β-Si3N4 (P63/m), O(i) center, charge +1, C1 symmetry, atom: the defect's O, with 1 N and 1 Si as neighbours by DFT-r2SCAN -> ∠N–O–Si 131 degrees